DFT results

At the r²SCAN level, hexagonal Ga₄MgLi₂ in P6₃/mmc, no. 194 shows a width of the spectral range with hyperbolic behavior of 0.00 eV, a chroma C* of 5, a lightness index L* of 85, a CIELAB a* of -3, a yellowness (b*) of -4 and a plasma energy (minimum over polarisation directions) of 3.14 eV.
At the r²SCAN level, rhombohedral Ti₄AlSi₂N₈ in R3̄m, no. 166 shows a width of the spectral range with hyperbolic behavior of 0.81 eV, a chroma C* of 26, a lightness index L* of 62, a CIELAB a* of -5, a yellowness (b*) of 26 and a plasma energy (minimum over polarisation directions) of 0.10 eV.
At the r²SCAN level, hexagonal TaTi₃Mg₈CO₇N₄ in P6₃mc, no. 186 shows a width of the spectral range with hyperbolic behavior of 0.11 eV, a chroma C* of 15, a lightness index L* of 45, a CIELAB a* of 11, a yellowness (b*) of -10 and a plasma energy (minimum over polarisation directions) of 0.00 eV.
At the r²SCAN+rVV10 level, Li3Y4MgSn4Bi4 in Amm2 shows a width of the spectral range with hyperbolic behavior of 0.00 eV, a chroma C* of 6, a lightness index L* of 79, a CIELAB a* of 0.00, a yellowness (b*) of 6 and a plasma energy (minimum over polarisation directions) of 1.24 eV.
At the r²SCAN+rVV10 level, Na2PdSn in F-43m shows a width of the spectral range with hyperbolic behavior of 0.00 eV, a chroma C* of 45, a lightness index L* of 74, a CIELAB a* of 22, a yellowness (b*) of 39 and a plasma energy (minimum over polarisation directions) of 5.99 eV.
At the r²SCAN level, orthorhombic CoFe₃Pa₂ in Pmna, no. 53 shows a width of the spectral range with hyperbolic behavior of 0.00 eV, a chroma C* of 1, a lightness index L* of 82, a CIELAB a* of 1, a yellowness (b*) of 0.0 and a plasma energy (minimum over polarisation directions) of 1.86 eV.
At the r²SCAN+rVV10 level, TaSbN2 in R-3m shows a width of the spectral range with hyperbolic behavior of 0.00 eV, a chroma C* of 9, a lightness index L* of 73, a CIELAB a* of 9, a yellowness (b*) of 4 and a plasma energy (minimum over polarisation directions) of 3.01 eV.
At the r²SCAN+rVV10 level, cubic BiTe in Fm3̄m, no. 225 shows a width of the spectral range with hyperbolic behavior of 0.00 eV, a chroma C* of 7, a lightness index L* of 90, a CIELAB a* of 7, a yellowness (b*) of 1 and a plasma energy (minimum over polarisation directions) of 10.19 eV.
According to r²SCAN+rVV10, Sc2AsTe in P63/mmc has a width of the spectral range with hyperbolic behavior of 0.47 eV, a chroma C* of 3, a lightness index L* of 65, a CIELAB a* of 3, a yellowness (b*) of 0.0 and a plasma energy (minimum over polarisation directions) of 1.19 eV.
At the r²SCAN level, Na3CaSi8 in P-4m2 shows a width of the spectral range with hyperbolic behavior of 0.00 eV, a chroma C* of 13, a lightness index L* of 65, a CIELAB a* of 13, a yellowness (b*) of 3 and a plasma energy (minimum over polarisation directions) of 2.64 eV.
At the r²SCAN+rVV10 level, orthorhombic Ga₂NiNa in Cmcm, no. 63 shows a width of the spectral range with hyperbolic behavior of 0.00 eV, a chroma C* of 10, a lightness index L* of 82, a CIELAB a* of 1, a yellowness (b*) of 10 and a plasma energy (minimum over polarisation directions) of 1.56 eV.
At the r²SCAN+rVV10 level, cubic InPd₂Pr in Fm3̄m, no. 225 shows a width of the spectral range with hyperbolic behavior of 0.00 eV, a chroma C* of 16, a lightness index L* of 67, a CIELAB a* of 13, a yellowness (b*) of 10 and a plasma energy (minimum over polarisation directions) of 5.34 eV.